Calculated properties

When an O atom (neighbours Ga at 1.81 Å (which has 4 O), Ga at 1.86 Å (3 O), In at 2.39 Å (4 O); 3.21 Å from the defect) at an O vacancy holding one H (charge -1; as H on metal; the missing O was bonded to 2 Ga and 1 Zn; nearest metals Ga at 2.0 Å, Ga at 2.2 Å, In at 2.6 Å, Zn at 2.6 Å and Ga at 3.3 Å) in underdense amorphous InGaZnO4 of density 5.24 g/cm³ is calculated with LAK ΔSCF on r2SCAN geometries (remark: not checked against measurements; a learned potential made the glass; it may ionize in a larger cell; metals trap two of the electrons, and in HSE06 such forms are almost never as stable as charge +1; without the cell's charged background, about 0.2 eV higher per unit of positive charge), the O 1s core-level shift (CLS) from the mean O binding energy in the pristine film is -0.78 eV.
When the gas-phase electron-impact dissociative ionization SnF2Br + e⁻ → F⁺ + SnFBr + 2e⁻ is calculated with ωB97M-V//ωB97X-D3(BJ) (remark: not checked against measurements), the thermochemical onset at 0 K is 20.26 eV.
We ran harmonic transition-state theory on rev-vdW-DF2 on the H-transfer step from adsorbed CH2CC to the W(110) surface, CH2CC* → CHCC* + H* (remark: this method missed its lab check on barriers) and found that its log10 of the rate constant of the forward reaction in s⁻¹ at 200 °C is 6.0, its log10 of the rate constant of the forward reaction in s⁻¹ at 300 °C is 7.3, its log10 of the rate constant of the forward reaction in s⁻¹ at 400 °C is 8.1 and its log10 kb (s⁻¹ per site, unit coverages) at 300 °C is 3.8.
We ran rev-vdW-DF2 on CH3CHCH2/δ-Ni2Si(100) (Ni-terminated, axes b < a < c) (remark: this method missed its lab check) and found that its adsorption energy ΔE_ads (exothermic negative) is -1.38 eV and its formation energy referenced to gas-phase CH4 and H2 is 1.45 eV.
We ran r2SCAN+rVV10 on one N2 molecule in amorphous Si4O5N2 (remark: not checked against measurements; a learned potential made the glass) and found that its permeation energy barrier ΔE_perm (top of the easiest pathway through the glass, with the free gas as zero), median value for 5 cells is 1.71 eV, its zero-point-corrected permeation barrier (maximum along the most favorable pathway through the glass, referenced to the isolated gas-phase species, median of 5 simulation cells) is 1.78 eV, its median migration energy Em of 5 model cells (deepest site to the peak of the lowest-barrier path across the glass) is 1.99 eV and its activation energy for diffusion with ZPE correction (peak of the most favourable route through the glass, measured from the lowest-energy site, median across 5 cells) is 2.03 eV.
We ran ωB97M-V//ωB97X-D3(BJ) on the gas-phase electron-impact dissociative ionization GeF2Br2 + e⁻ → Br⁺ + GeF2Br + 2e⁻ (remark: not checked against measurements) and found that its thermochemical onset at 0 K is 14.88 eV.
We ran ωB97M-V//ωB97X-D3(BJ) on gaseous WCp(CO)2⁻ (anion of: dicarbonyl(cyclopentadienyl)tungsten) (remark: a ground state's spin is unsure) and found that its 2S+1 (ground state) is 3.
When a Pd substitutional on Al in Al3Sc (scandium trialuminide) in Pm-3m (rich conditions defined by equilibrium with the elemental solids or by vacancy formation energies falling to zero, other intermetallic or compound phases disregarded) is calculated with r2SCAN (remark: not checked against measurements), the Pd impurity formation energy in the Al-rich limit, referenced to bulk Pd is -1.24 eV and the Pd impurity formation energy in the Sc-rich limit, referenced to bulk Pd is -1.90 eV.
We ran HSE06-D3(BJ)//r2SCAN+rVV10 on an inhibitor layer of ethanol (bound by EtOH → C2H5O* + H*, opening a bond of the surface) on methyl-functionalized amorphous SiO2 (model of SiOCH) with 2.8 Si-CH3/nm² and 1.4 OH/nm² (1.45 nm² periodic slab model) (remark: r2SCAN+rVV10 missed its lab check on layers' densities and losses; one patch of a glass that a learned potential made; sensitive to the site; the slab may have a lower form; this layer may not form) and found that its maximum coverage before sites run out or added molecules gain over 0.8 eV less than the first is 3.4 molecules per nm².
We ran ωB97M-V/SMD//B3LYP-D4 on the aqueous reaction of OH⁻ and N(CH3)4⁺ with Si(NH2)3-N(SiH3)2 (a model cluster for Si3N4) that breaks the Si–N bond (explicit solvation by 3 extra waters, 1 molar etchant in preassociated form, associative channel) (remark: this method missed its lab check; ωB97M-V's Si-N barriers are far below those from measured etch rates) and found that its gas-phase ΔEel part of the activation Gibbs energy at 25 °C is -39.2 kJ mol⁻¹, its continuum solvation term of the activation Gibbs energy ΔG‡ at 25 °C is 15.1 kJ mol⁻¹, its vibrational zero-point term in the activation Gibbs energy at T = 25 °C is 21.3 kJ mol⁻¹, its thermal enthalpy term ΔH‡_therm of the Gibbs energy of activation at 25 °C is -5.3 kJ mol⁻¹ and its -TΔS term in the Gibbs free energy barrier at 25 °C is 65.2 kJ mol⁻¹.
When the etch step (*Ge)2SiF2 + HF(g) → (*Ge)SiF3 + *GeH (HF breaking the Si-Ge back bond; once the site has reacted with 1 F2) on Si0.5Ge0.5(100)-(2×1) with its dimer atoms each bearing one F (one Si at the site coordinated before the step to F at 1.58 and 1.59 Å and Ge at 2.37 and 2.37 Å, 1.22 nm² simulation cell) is calculated with RPBE//r2SCAN+rVV10 (remark: r2SCAN+rVV10 missed its lab check on barriers; one random arrangement of the alloy), the forward activation barrier starting from the adsorbed reactant is 1.39 eV, the ΔETS (relative to the separated reactants) is 1.31 eV and the reverse barrier is 1.81 eV.
When the gas-phase reaction Hf(iPr)4 → HfH(iPr)3 + propene is calculated with CCSD(T)//PBE0-D3(BJ) (remark: not checked against measurements; the saddle lies below the separated products), the ΔH‡ (298 K), one step is 108.0 kJ mol⁻¹.
We ran r2SCAN on N on Al's site in wurtzite AlN in P63mc (net spin 0 μB at charge 0 and 1 μB at charge -1, in a metastable form at charge -1) (remark: this method missed its lab check) and found that its (−/0) thermodynamic transition level above the valence band edge is 2.28 eV and its (−/0) thermodynamic transition level below the conduction band edge is 2.62 eV.
We ran r2SCAN+rVV10 on a Si atom (bonded to 3 H and N) of intact adsorbed SiH3(NEt2) on bare RuAl(110) (coverage 1.00 per nm²) (remark: at best metastable, as a reacted form is lower) and found that its shortest Si-H bond distance is 1.48 Å, its d_max(Si–H) is 1.49 Å, its d(Si–N) is 1.74 Å and its z − z(top heavy atom of the adsorbate-free surface) is 4.5 Å.
When Ir(CH3C(O)CC(CH3)O) adsorbed on Ir(111) is calculated with rev-vdW-DF2 (remark: this method missed its lab check), the formation energy relative to Ir(s), CH4(g), H2O(g) and H2(g) is 5.81 eV.
When the gas-phase dissociative electron attachment e⁻ + LaMeCl2 → LaCl2⁻ + CH3 is calculated with r2SCAN-D4//ωB97X-D3(BJ) (remark: not checked against measurements), the thermochemical onset at 0 K is 1.37 eV.
When the aqueous oxidation of the Ge-Si bond of GeH2(SiH3)-SiH3 (a cluster model of SiGe) by HO2⁻ (6 further explicit waters, etchant at 1 mol/L, multistep oxidation) is calculated with LC-ωPBE-D3(BJ)/SMD//B3LYP-D4 (remark: this method missed its lab check; the change with temperature is unreliable; ωB97M-V's barriers for Ge and SiGe are far above those from measured etch rates), the log10 k (Eyring, per bond, k in s⁻¹, 80 °C, 1 M etchant) is -0.4.
When the reaction Si-Si + H2 → Si-H + H-Si of one molecule with one Si-Si bond in hydrogenated amorphous silicon, with 10% H (modelled as H12Si108) (at one 2.44 Å bond picked as typical, with the attacked Si bonded to 4 Si, and the leaving Si to 4 Si at angles of 99°, 107° and 132° to the bond, before the molecule comes) is calculated with r2SCAN+rVV10 (remark: a learned potential made the glass), the Bader charge on the attacked Si atom is -0.02 e and the net Bader charge on the departing Si is -0.04 e.
When the reactant complex of the gas-phase addition MoOCl4 + N2H4 → Mo(NH2NH)(OH)Cl4 (singlet) is calculated with ωB97M-V//ωB97X-D3(BJ) (remark: not checked against measurements), the enthalpy at 298 K with respect to the infinitely separated reactants is -92.3 kJ mol⁻¹.
When Mg-Hf co-doped wurtzite GaN with 4.17% Mg and 4.17% Hf on the cation sites (zero external stress, random alloy modelled by one Ga44Mg2Hf2N48 SQS) is calculated with PBEsol (remark: not checked against measurements), the lattice constant a is 3.206 Å and the unit-cell edge c is 5.199 Å.
We ran r2SCAN + spin-orbit coupling + Boltzmann transport with a constant mean free path on La2MgCu2 in P4/mbm (r2SCAN structure) (remark: the same calculation in r2SCAN missed its lab check) and found that its ordinary low-field Hall coefficient RH for B ∥ a at 295 K (negative for electrons) is -1.38 ×10⁻¹⁰ m³/C, its RH (ordinary, B → 0, B ∥ c, T = 295 K, negative if electron-like) is -2.14 ×10⁻¹⁰ m³/C and its orientationally averaged weak-field ordinary Hall coefficient at 295 K is -1.63 ×10⁻¹⁰ m³/C.
When the gas-phase dissociative ionization e⁻ + HfCpF → HfCp⁺ + F + 2 e⁻ is calculated with ωB97M-V//ωB97X-D3(BJ) (remark: not checked against measurements; spin-contaminated; a ground state's spin is unsure), the thermochemical onset at 0 K is 12.90 eV.
We ran ωB97M-V//ωB97X-D3(BJ) on gaseous MoH2F3⁻ (anion of: trifluorodihydridomolybdenum) and found that its 2S+1 (ground state) is 3.
We ran r2SCAN+rVV10 on one Cl2 molecule in phosphosilicate glass (PSG) with P:Si = 1:8 (Si32P4O74 model) (lowest-energy site in one cell, centered 2.92 Å from the nearest atom of the pristine glass, shortest contact Cl–O 2.89 Å) (remark: not checked against measurements; the glass is a bond-switching model) and found that its E_sol (vs. free gas, < 0 if bound) is -0.44 eV and its solution-energy zero-point correction ΔE_ZPE is 0.03 eV.